Sn₂Lu (001) surface (Cmcm), 6.4 Å thin film | r²SCAN+SOC | DOS within ~0.2 eV of E_F 0.690 states/eV per atom
MoTaSi (100) surface (Pnma), 10.2 Å thin film | r2SCAN | average distance from each atom to its closest neighbor 2.502 angstrom | film thickness (nucleus to nucleus) 8.951 angstrom | minimum atomic pair distance r_min 2.367 angstrom
B11 TiAu (P4/nmm), Zr substituting for Au, 12.5% Zr | HSE06 | DOS within ~0.4 eV of E_F 0.533 states/eV per atom
AlLa₂Si (100) surface (P2₁/m), 17.5 Å thin film | OFR2 | theoretical bandgap energy 0.00 eV
W₆Ta₅Hf (C2/m), neutral interstitial N atom (Nᵢ), 24-atom cell, μ_i = μ_i(pure element) | r2SCAN | formation enthalpy -2.26 eV
ZrSe (Cmcm) | mBEEF | theoretical bandgap energy 0.00 eV
Al₅IrHf (P4/mmm), neutral Hf on the Ir site (Hf(Ir)), 56 atoms/cell | r²SCAN+rVV10 | DOS within ~0.4 eV of E_F 0.347 states/eV per atom
KHBr₂ (112̄0) surface (P6₃/mmc), 5.1 Å thin film | r2SCAN | E_vac − E_VBM 7.14 eV
Ir₂HfMg (110) surface (P4/mmm), 4.5 Å thin film | PBEsol | γ_surf 1.98 J/m2
La₄Ba (I4/mmm) | PET-OMat-S (machine-learned potential) | K_0 18 GPa
Ir₅V₃ (Amm2), Rh atom occupying an Ir lattice site (Rh(Ir)) (site 2 of 3), 1/20 substitution | HSE06 (remark: doubtful: it includes the strain energy of another functional's geometry) | substitution energy 0.14 eV
NiCoFe₂ (Cm), neutral Fe vacancy defect (Vac(Fe)) (next to 9 Fe and 3 Ni), 36 atoms/cell | r²SCAN+rVV10 | DOS within ~0.4 eV of E_F 0.893 states/eV per atom | spin polarization P close to the Fermi level -68.07 % | total magnetic moment per cell 70.61 μ_B | maximum atom-resolved spin moment 2.928 μ_B
FeY₇I₁₂ (R3̄), Zr atom occupying an Y lattice site (Zr(Y)) (6-fold site), 1/14 substitution | r²SCAN0 | theoretical occupied-unoccupied gap 0.653 eV | total magnetic moment per cell 7 μ_B | maximum atom-resolved spin moment 1.964 μ_B
RhCaGeSi₂ (100) surface (I4mm), 8.3 Å thin film | PBEsol (remark: doubtful) | DOS within ~0.2 eV of E_F 0.501 states/eV per atom
Al₄Au₃La₂Ge (C222) | r2SCAN | length of lattice vector a 6.292 angstrom | unit-cell edge length b 6.322 angstrom | lattice parameter c 10.40 angstrom
Ga₃PtNb₂ (P6₃/mmc), neutral Nb vacancy defect (Vac(Nb)), 36-atom cell, μ_i = μ_i(pure element) | LDA (remark: doubtful: it includes the strain energy of another functional's geometry) | formation enthalpy 2.91 eV
Mo3Co2N (P4132), neutral Mo vacancy, 24-atom cell, from the pure elements | r2SCAN | formation enthalpy 2.09 eV
ordered Sn₀.₀₆₂₅Si₀.₄₃₇₅Ge₀.₅ (P4̄2m), neutral Si vacancy defect (Vac(Si)) (site 3 of 4), 32 atoms/cell | HSE06 (remark: doubtful: the run may have ended in a false, metastable or unconverged electronic or spin state) | theoretical occupied-unoccupied gap 0.000 eV
Ca2BiS (R-3m) | PET-OMat-S (machine-learned potential) | K_0 42 GPa
V₅CAs₃ (P6₃/mcm), Mn atom occupying a vanadium lattice site (Mn(V)) (8-fold site), 1/20 substitution | BEEF-vdW | substitution energy 0.51 eV
ordered InSe₀.₅S₀.₅ (Pmn2₁) | r²SCAN+D3(BJ) | E_f -0.71 eV per atom
Ga₇As₂Sb₅ (Cm), Ge atom occupying a Sb lattice site (Ge(Sb)) (site 5 of 5), 1/15 substitution | PET-MAD-S 1.6+D3(BJ) (machine-learned potential) | substitution energy 0.44 eV
RhPCl₂, Si atom occupying a P lattice site (Si(P)) in a sheet, 1/9 substitution | HSE06 (remark: doubtful: the cell's symmetry or starting geometry may have kept it from a lower structure) | theoretical largest eigenvalue gap in the neighborhood of the Fermi level 1.857 eV | theoretical occupied-unoccupied gap 0.655 eV | maximum atom-resolved spin moment 0.304 μ_B
Al₄NiRh₅ (110) surface (P4/mmm), 8.4 Å thin film | PBEsol | net spin moment 0.13 μB per atom